Calculated properties

Task: estimate the hybrid DFT (HSE06) result for an O_i× center in Fr2NaFeCl6 (Fm-3m) (30-atom cell, from the pure elements) (remark: doubtful: it includes the strain energy of another functional's geometry).
Answer: formation enthalpy 2.95 eV

Q: What does PET-OMat-S (machine-learned potential) give for a Zr_Sr center in SrPdSn3 (I4mm) (1 in 5)?
A: The substitution energy is 2.55 eV.

Q: What does v2-sregTM give for a (101) slab of LaSc2In3 (P4/mmm) (10.3 Å film)?
A: The calculated VBM–CBM gap is 0.00 eV.

Q: What does r2SCAN+SOC give for Al substituting for In in Ti4AuInC2 (P-6m2) (1 in 4)?
A: The N(E) within ~0.4 eV of EF is 0.550 states/eV per atom.

Q: What does HSE06+D3 give for an isolated sheet of In7GaSe8 (R3m) (1 layer) (remark: doubtful)?
A: The electron affinity χ is 4.11 eV.

Task: estimate the CHGNet 0.3.0+D3(BJ) (machine-learned potential) result for Sr2Cd11C13N26 (P-1) (far pair).
Answer: binding energy Eb of the defect pair (negative for attraction) -0.054 eV

Task: estimate the HSE03 result for Y substituting for Am in a sheet of AmOBr (25% Y).
Answer: M_tot per cell 18 μB and maximum local spin moment 5.357 μB

Task: estimate the hybrid DFT (HSE06) result for Fr5Cl2I3 (C2/m).
Answer: calculated VBM–CBM gap 4.49 eV

Task: estimate the DFT (PBEsol) result for a (001) slab of Ti5TaRu6 (Immm) (6.5 Å film).
Answer: E_vac − EF 4.65 eV

Task: estimate the PET-MAD-S 1.6 (machine-learned potential) result for a (110) slab of Nb5Pd4Au (P4/mmm) (3.9 Å film).
Answer: surface formation energy 2.28 J/m²

Task: estimate the DFT (r2SCAN) result for a V_H× center in RbK2H2F (I4/mmm) (30-atom cell).
Answer: mean radial displacement of the defect's first coordination shell (positive outward) 0.081 angstrom and largest displacement magnitude among host-lattice atoms 0.090 angstrom

Q: What does optB88-vdW give for a (100)-oriented slab of Na4InBr5 (about 14 Å thick ({310} on the underlying cubic axes))?
A: The VBM depth below vacuum is 4.29 eV.